Computed values

Formula & Space group & Case & Method & Remark & Result \\
\hline
CuAu & P4/mmm & antiphase boundary on (100), with a shift of 1/2[011] & DFT-r2SCAN & rough & excess volume per unit fault area, ΔV/A 0.03 Å \\
SiC & P63mc & single Shockley stacking fault (3,1) on (0001), 4H polytype, Zhdanov numbers counted towards the Si face, under 2% compressive biaxial strain in the plane & DFT-r2SCAN & - & excess volume per unit fault area, ΔV/A 0.001 Å; electron potential-energy step across the fault, towards the cation face 0.002 eV \\
I2 stacking fault on (0001) in a random wurtzite Al0.75Sc0.25N alloy & - & no segregation & DFT-r2SCAN & - & expansion perpendicular to the fault plane 0.177 Å \\
CdS & F$\bar{4}$3m & (111) ISF & DFT-r2SCAN & - & excess volume per unit fault area, ΔV/A -0.008 Å; electron potential-energy step across the fault, towards the cation face 0.076 eV \\
intrinsic stacking fault parallel to (111) in randomly alloyed cubic (zinc-blende) In$_{0.25}$Al$_{0.75}$P & - & no segregation & DFT-r2SCAN & - & expansion perpendicular to the fault plane 0.022 Å \\
Al$_3$Sc & Pm$\bar{3}$m & complex stacking fault (CSF) on (111), displacement vector 1/6[11$\bar{2}$] & DFT-r2SCAN & rough & excess volume per unit fault area, ΔV/A 0.20 Å \\
ZnO & P6$_3$mc & I$_1$ stacking fault on (0001), ε$_{xx}$ = ε$_{yy}$ = +2%, with x and y in the plane & DFT-r2SCAN & - & excess volume per unit fault area, ΔV/A 0.025 Å; electron potential-energy step across the fault, towards the cation face -0.137 eV \\
Pd & Fm$\bar{3}$m & (111) ISF & DFT-r2SCAN & rough & excess volume per unit fault area, ΔV/A 0.04 Å \\
InN & P6$_3$mc & cubic stacking band of 4 layers on (0001), both boundaries taken together & DFT-r2SCAN & - & excess volume per unit fault area, ΔV/A 0.077 Å; electron potential-energy step across the fault, towards the cation face -0.372 eV \\
BAs & F$\bar{4}$3m & (111) coherent twin boundary, rotation twin, 2% biaxial tensile strain in the plane & DFT-r2SCAN & - & excess volume per unit fault area, ΔV/A 0.027 Å; electron potential-energy step across the fault, towards the cation face -0.034 eV \\
Re & P63/mmc & I3 (T2) stacking fault on (0001) & DFT-r2SCAN & rough & excess volume per unit fault area, ΔV/A -0.01 Å \\
RuAl & Pm$\bar{3}$m & anti-phase boundary on the (110) plane, R = 1/2[1$\bar{1}$1], after in-plane translation from the ideal configuration, in-plane biaxial strain ε = +2% & DFT-r2SCAN & rough & excess volume per unit fault area, ΔV/A 0.17 Å \\
AlN & P6$_3$mc & (0001) intrinsic stacking fault with ...ABABCACA... stacking, short-period supercell & DFT-r2SCAN & - & excess volume per unit fault area, ΔV/A 0.068 Å \\
Pb & Fm-3m & twin lamella three spacings thick on (111), both faces together & DFT-r2SCAN & rough & excess volume per unit fault area, ΔV/A 0.01 Å \\
ZnS & F$\bar{4}$3m & (111) ISF, ε$_∥$ = −2% (biaxial, in-plane, tension positive) & DFT-r2SCAN & - & excess volume per unit fault area, ΔV/A 0.015 Å; electron potential-energy step across the fault, towards the cation face 0.003 eV \\
midway position of the rigid shift by 1/6[11$\bar{2}$] across (111) in a random face-centred cubic Ag$_{0.5}$Pd$_{0.5}$ alloy & - & no segregation & DFT-r2SCAN & rough & expansion perpendicular to the fault plane 0.07 Å \\
Si & P6$_3$/mmc & I3 stacking fault, also called T2, on the (0001) plane & DFT-r2SCAN & - & excess volume per unit fault area, ΔV/A -0.054 Å \\
basal I2 SF, (0001) plane, in a random A3-type Ru$_{0.833}$Pt$_{0.167}$ alloy & - & no segregation & DFT-r2SCAN & rough & expansion perpendicular to the fault plane 0.08 Å \\
GaP & F-43m & intrinsic stacking fault on (111), under 3% tensile strain along the plane's normal, counting the work against that constant stress & DFT-r2SCAN & - & excess volume per unit fault area, ΔV/A 0.024 Å; electron potential-energy step across the fault, towards the cation face -0.004 eV \\
InAs & F-43m & intrinsic stacking fault on (111), with 2×10²⁰ free electrons per cm³ & DFT-r2SCAN & - & excess volume per unit fault area, ΔV/A 0.017 Å \\
ZnTe & F$\bar{4}$3m & anti-phase boundary on the (110) plane, with in-plane displacement from the ideal configuration, p-type, carrier density 2×10²⁰ cm⁻³ & DFT-r2SCAN & - & excess volume per unit fault area, ΔV/A 0.108 Å \\
Ir$_3$Ta & Pm$\bar{3}$m & complex stacking fault (CSF) on (111), displacement vector 1/6[11$\bar{2}$] & DFT-r2SCAN & rough & excess volume per unit fault area, ΔV/A 0.01 Å \\
CdTe & F-43m & inclusion of four hexagonally stacked layers on (111), both faces together & DFT-r2SCAN & - & excess volume per unit fault area, ΔV/A 0.04 Å; electron potential-energy step across the fault, towards the cation face 0.029 eV \\
AlSb & F$\bar{4}$3m & (111) coherent twin boundary, rotation-type twin, free-carrier density 2×10²⁰ h⁺/cm³ & DFT-r2SCAN & - & excess volume per unit fault area, ΔV/A 0.023 Å \\